With r2SCAN, we obtain for tetragonal TbCo2Si2 (#139) a unscreened plasma energy of free electrons of 4.08 eV, a least unscreened plasma energy over polarisations of 3.44 eV, a lowest plasmon of 17.23 eV, a plasmonic quality −ε1/ε2 at 633 nm of 0.18, a sunlight absorbed by an opaque piece of 45 % and a daylight through a 10 nm film of 39 %.
With r2SCAN, we obtain for monoclinic Zr2Mo2C3 (#12) a unscreened plasma energy of free electrons of 4.01 eV, a least unscreened plasma energy over polarisations of 3.61 eV, a lowest plasmon of 21.35 eV, a sunlight absorbed by an opaque piece of 47 %, a daylight through a 10 nm film of 22 % and a width of hyperbolic range of 0.00 eV.